orthorhombic SrBi2Ta2O9(100)/hexagonal CuAlO2(10-10) interface by r2SCAN+rVV10 → work of separation 0.67 J/m^2, minimum interfacial distance 1.87 angstrom, interface dipole potential 0.61 eV
tetragonal Ba2ZrS4(001) covered by cubic LaN(100) by r2SCAN+rVV10 with HSE06 band edges → hole barrier from LaN into Ba2ZrS4 1.05 eV, electron barrier from Ba2ZrS4 into LaN 0.33 eV